We ran r²SCAN on Sr3IrN3 (space group P63/m) and found that its shear modulus G is 40 GPa and its Young modulus is 101 GPa.
We ran r²SCAN on PtSeO4 (space group P42/m) and found that its shear modulus G is 16 GPa and its Young modulus is 41 GPa.
We ran r²SCAN+U on Sc3GaO6 (space group Ia-3) and found that its shear modulus G is 82.5 GPa and its Young modulus is 216 GPa.
When Mg2CdZn2Se5 (space group C2) is calculated with r²SCAN, the shear modulus G is 21 GPa and the Young modulus is 56 GPa.
We ran r²SCAN on ytterbium dodecaboride (space group Fm-3m) and found that its shear modulus G is 205 GPa and its Young modulus is 467 GPa.
We ran r²SCAN on Lu2ZnSe4 (space group Fd-3m) and found that its shear modulus G is 28 GPa and its Young modulus is 74 GPa.
We ran GGA-PBEsol on La3CoGa10 (space group Immm) and found that its shear modulus G is 51 GPa and its Young modulus is 126 GPa.
We ran r²SCAN on Sr2Hf3O8 (space group C2/m) and found that its shear modulus G is 51 GPa and its Young modulus is 134 GPa.
We ran r²SCAN on SnSb2Te4 (space group R-3m) and found that its shear modulus G is 17 GPa and its Young modulus is 41 GPa.
When HfRh3B (space group Pm-3m) is calculated with r²SCAN, the shear modulus G is 111 GPa and the Young modulus is 289 GPa.
When TaV2W2Si10 (space group P6222) is calculated with r²SCAN, the shear modulus G is 163 GPa and the Young modulus is 388 GPa.
When SrCu3Mn4O12 (space group Im-3) is calculated with r²SCAN+U, the shear modulus G is 129 GPa and the Young modulus is 322 GPa.